Simulation summary

RPA@r²SCAN predicts that monoclinic ordered Zr0.5Ti0.5Se2 (#10) has a ΔE_mix vs. P-3m1 TiSe2 and P-3m1 ZrSe2 of 22.52 meV/atom.